C (space group Fmmm, #69), ultrathin sheet, 1-layer-thick film by DFT (LDA) => cleavage energy 0.16 J/m²
In3GaP4 (space group R3m), (11-20) surface, 8.2 Å film by PET-OMat-S (machine-learned potential) => surface energy 0.57 J/m²
Bi2Sb2SeTe5 (space group Cm) by PBE+D3(BJ) (remark: without LO-TO splitting) => top optical phonon 164 cm⁻¹
Cd2HfSnO6 (space group R3) by MACE-MPA-0 (machine-learned potential) => shear modulus (Hill average) 73.36 GPa, Young's modulus (Hill average) 191.2 GPa, elastic constant C11 292.6 GPa, elastic constant C12 136.6 GPa, elastic constant C13 109.1 GPa, elastic constant C33 199.8 GPa
Ga2ScAl3B2N8 (space group Cm) by MACE-MPA-0 (machine-learned potential) => elastic Debye temperature 771.1 K
BBeZr, (11-20)-oriented film, about 8 Å thick, orientation given in the ordered crystal's axes, with gallium in place of the outermost beryllium by DFT (r2SCAN) => work function 4.51 eV
Al2As2GaIn2P3 (space group Pm, #6) by HSE06+D3(BJ) => theoretical band gap 1.55 eV
ordered Sc0.75Al0.25N (space group P-43m, #215) by hybrid DFT (HSE06) => theoretical widest gap near the Fermi level 3.686 eV, theoretical gap between filled and empty levels 3.686 eV
As4Mg4RbSc (space group P2/m, #10), neutral point defect v_Mg (7-fold site), 30-atom supercell, elemental reference states by DFT-PBEsol => defect formation energy 2.97 eV
GeNNaO (space group Pca21, #29), (100) slab, film thickness 5.6 Å by DFT-PBEsol => electron affinity 3.39 eV
Lu2Se3 (space group Immm, #71) by PBE0@PBE => theoretical band gap 2.74 eV
W, (110)-oriented film, ~11 Å thick, outermost W replaced by Ag by DFT-PBEsol => work function 4.72 eV